DFT results

| formula | symmetry | case | theory | remark | result |
|---|---|---|---|---|---|
| clean silicon (111) surface with a 2×2 array of adatoms | - | reaction GeH3Cl(g) → GeH3* + Cl* (dissociative adsorption; GeH3 goes to the Si rest atom and Cl to the Si adatom) at an adatom and the nearest rest atom (bare Si and bare Si), 1.54 nm² slab cell | r2SCAN+rVV10 | this method missed its lab check on barriers | forward reaction barrier from the adsorbed state 0.42 eV; TS energy vs. separated reactants 0.09 eV; activation energy for the back reaction 2.60 eV; overall reaction barrier, maximum energy rise from any state to a subsequent state 0.42 eV |
| formation of Al(CH₃)₂* and H* from AlH(CH₃)₂* on the Al/Rh-terminated RhAl(110) slab at an initial coverage of 15.8 Rh* per nm² | - | simulation cell of 1.01 nm² in the surface plane | rev-vdW-DF2 | this method missed its lab check on clean surfaces' barriers; the top lies below the separated reactants or products | transition-state energy relative to the gas-phase reactant -3.17 eV |
| TiN(100) surface without adsorbates | - | one impact of a neutral 5 eV H atom, incident along the normal, aimed at a point 0.1 Å from the highest Ti atom, on a line that passes 0.10 Å from Ti 0.2 Å below the top and 0.10 Å from N 2.2 Å below the top, slab at 0 K, at the moment of the greatest force on the projectile | r2SCAN+rVV10 on r2SCAN geometries | not checked against measurements; one trajectory, not a mean; leaves out the loss to the electrons, which may be larger | potential energy V (zero for the slab at rest with the projectile far away) 4.86 eV |
| rhombohedral LaAlO₃ | - | nitrogen at the oxygen position complexed with nitrogen at the oxygen position (N_O–N_O), energetically preferred configuration in each charge state | r2SCAN meta-GGA | rough, as the host's stress is far from linear; the supercell may bias an open shell's anisotropy; not checked against measurements | lowest eigenvalue of the elastic dipole tensor in charge state +2, with the Fermi level at the VBM (positive for lattice expansion) 4.1 eV; middle eigenvalue of the elastic dipole tensor, charge state +2, EF at the valence band maximum (positive for lattice expansion) 14.9 eV; largest principal value of the elastic dipole tensor in charge state +2 with the Fermi level at the VBM (positive for lattice expansion) 18.1 eV |
| monoclinic ZrO2 | P21/c | Ag on Zr's site, charge +2, spin 1/2, about C1 symmetry | DD-PBE0 on HSE06 geometries | a lower, rearranged state exists | N↑ − N↓ summed over all Ag atoms 0.00 electrons; N↑ − N↓ summed over all O atoms 1.04 electrons; N↑ − N↓ summed over all Zr atoms -0.03 electrons |
| AlH(CH₃)₂(ads) → AlH(CH₃)(ads) + CH₃(ads) on Al-terminated CuAl₂(001) (θ phase) precovered with 2.2×10¹⁴ dmap per cm² | - | 1.83 nm² cell, dmap: 1-dimethylamino-2-propoxide | harmonic transition-state theory on optB88-vdW//rev-vdW-DF2 | the same calculation in rev-vdW-DF2 missed its lab check on clean surfaces' barriers; the layer rearranges into a higher form than its reference, and a lower one may exist; the surface itself rearranges | decadic logarithm of the forward rate coefficient in s⁻¹ at 200 °C 4.0; decadic logarithm of the forward rate coefficient in s⁻¹ at 300 °C 5.6; decadic logarithm of the forward rate coefficient in s⁻¹ at 400 °C 6.8 |
| B-Nb₂O₅ | C2/c | cobalt at the niobium position (Co_Nb) | HSE06 hybrid DFT | a further charge may be stable; this method missed its lab check | highest stable charge state 5 e; lowest charge state that is stable -3 e |
| CCF₃ on the (100) surface of iridium | - | - | RPBE//rev-vdW-DF2 | the same calculation in rev-vdW-DF2 missed its lab check | E_f [CH₄(g)/HF(g)/H₂(g) reference] 3.76 eV |